Calculated properties

formula & symmetry & case & method & mean atomic volume [Å³/atom] \\
\hline
InGa2N2As & P3m1 & at 10 GPa & PET-OMat-S (machine-learned potential) & 15.4 \\
Ca3SnF2 & Cmcm & - & LDA & 21.8 \\
MgPd$_{2}$Zn$_{3}$ & P6/mmm & - & r²SCAN+SOC & 16.0 \\
Ag$_{3}$GeS$_{4}$ & I$\bar{4}$2m & - & MACE-MPA-0 (machine-learned potential) & 23.0 \\
Li2Mg2TlGaO6 & C2 & +0.75% biaxial strain in the (001) plane & r2SCAN & 10.0 \\
Ta$_{2}$Mo$_{3}$C$_{2}$N$_{3}$ & P3m1 & - & r2SCAN & 10.5 \\
Al$_{3}$P$_{2}$As & Imm2 & - & PBEsol & 21.2 \\
CaCoSn & P4/nmm & - & PBEsol & 21.5 \\